Calculated properties

Q: What does r2SCAN meta-GGA give for an In atom (bonded to 6 O; 3.24 Å from the defect) at interstitial H (charge -1; as H on metal; nearest metals Zn at 1.6 Å, Zn at 1.8 Å, In at 2.6 Å, In at 2.8 Å and Zn at 3.2 Å) in a-InZnO (In:Zn = 1:1) (remark: not checked against measurements; a learned potential made the glass; usually not the lowest form at this charge; includes a lasting rearrangement of the glass; without the cell's charged background, about 0.2 eV higher per unit of positive charge; with the core hole its sign may differ)?
A: The ΔE_B(In 1s, initial state) with respect to the pristine-film In average is 0.08 eV and the ΔE_B(In 1s, initial state) with respect to the same site in the defect-free cell is 0.07 eV.

Q: What does HSE06 ΔSCF on r2SCAN geometries give for substitutional yttrium in cubic diamond (C) (charge -1, atom: C with 3 C at 1.47 Å and 1 Y at 1.99 Å, 2.0 Å from the defect) (remark: such values missed their lab check)?
A: The C 1s core-level binding energy shift from the defect-free crystal is -3.87 eV.

Q: What does DFT-LDA give for Pbcn-phase Hf0.5Zr0.5O2 (polar-phase (001) in-plane lattice, ε_∥ = -1%, this phase in its lowest-energy epitaxial orientation, single quasirandom Hf16Zr16O64 supercell) (remark: not checked against measurements)?
A: The short lattice constant of the pseudocubic cell is 4.947 Å, the intermediate pseudocubic lattice parameter is 5.146 Å and the longest pseudocubic lattice parameter is 5.584 Å.

Task: estimate the r2SCAN meta-GGA result for scandium incorporated on the niobium sublattice in ζ-Nb2O5.
Answer: net atomic charge of Sc from Bader analysis, defect charge state 0 2.12 e and net atomic charge of Sc from Bader analysis, defect charge state -2 2.14 e